Computed values

According to DFT (PBEsol), Sc2TeS [P6_3/mmc] has a density of states N(E) averaged over approximately EF ± 0.4 eV of 0.378 states/eV per atom, a VRH shear modulus G of 53.79 GPa, a Young's modulus (Voigt–Reuss–Hill average) of 134.6 GPa, an elastic stiffness constant C11 of 139.3 GPa, an elastic stiffness constant C12 of 57.27 GPa and an elastic stiffness constant C13 of 65.86 GPa. At the HSE06 hybrid DFT level, Va_{Y}⁰ (next to 2 As, 1 Sb and 3 Se) in Y4SbAsSe2 [P2/m] (simulation box of 32 atoms) shows a density of states N(E) averaged over approximately EF ± 0.4 eV of 0.253 states/eV per atom. At the r2SCAN meta-GGA level, Na_{Sr} in intermetallic SrCa7 [Fm-3m] (on 1 of 4 sublattice sites) shows a density of states N(E) averaged over approximately EF ± 0.4 eV of 1.082 states/eV per atom. According to DFT-LDA, Ir_{Co} in intermetallic Ta2Co [I4/mcm] (on 1 of 8 sublattice sites) has a density of states N(E) averaged over approximately EF ± 0.4 eV of 0.929 states/eV per atom. At the SOGGA11 level, a neutral Ga vacancy (site 2 of 3) in La2PdNi3Ga4 [P-4m2] (30-atom cell) shows a density of states N(E) averaged over approximately EF ± 0.4 eV of 0.802 states/eV per atom. According to HSEsol, Sc_{Ti} (7-fold site) in titanium selenide Ti5Se4 [I4/m] (on 1 of 15 sublattice sites) has a density of states N(E) averaged over approximately EF ± 0.4 eV of 0.560 states/eV per atom. According to HSE06 hybrid DFT, a neutral Zn-on-Sb antisite in SrZn3Sb3 [R-3] (28-atom cell) has a density of states N(E) averaged over approximately EF ± 0.4 eV of 0.180 states/eV per atom. At the DFT (PBEsol) level, Zn_{Si} in yttrium ruthenium palladium silicide YRuPdSi2 [I-4m2] (on 1 of 10 sublattice sites) shows a density of states N(E) averaged over approximately EF ± 0.4 eV of 0.440 states/eV per atom. At the BEEF-vdW level, Va_{Pd}⁰ (11-fold site) in intermetallic Pd3Ni3Ag2Sn4 [P2/m] (simulation box of 24 atoms) shows a density of states N(E) averaged over approximately EF ± 0.4 eV of 0.408 states/eV per atom. According to DFT-LDA, Nb_{Ti} in hafnium titanium arsenide Hf3TiAs4 [P3m1] (on 1 of 4 sublattice sites) has a density of states N(E) averaged over approximately EF ± 0.4 eV of 0.381 states/eV per atom. According to DFT (PBEsol), Pt_{Pd} in calcium magnesium palladium silicide CaMgPd2Si2 [P-3m1] (on 1 of 18 sublattice sites) has a density of states N(E) averaged over approximately EF ± 0.4 eV of 0.413 states/eV per atom. At the r2SCAN meta-GGA level, LuNiGa2 [Cmcm] shows a density of states N(E) averaged over approximately EF ± 0.4 eV of 0.358 states/eV per atom, a VRH shear modulus G of 65.16 GPa, a Young's modulus (Voigt–Reuss–Hill average) of 163.6 GPa, a polycrystalline Poisson's ratio ν (Hill average) of 0.256, a longitudinal sound velocity vl (polycrystalline) of 4.560 km/s and a polycrystalline transverse sound velocity of 2.613 km/s.